Simulation summary

formula  symmetry  method  remark  mixing enthalpy with respect to Pm Ga3AlN4 and Pm Ga3AlAs4 [meV per atom]
AlGa3As2N2  Pm  DFT (PBE)  doubtful: it includes the strain energy of another functional's geometry  226.4
AlGa3AsN3  Pm  PET-OMAD-S (machine-learned potential)  -  247.8
Ga3AlAs3N  Pm  DFT (PBEsol)  -  181.0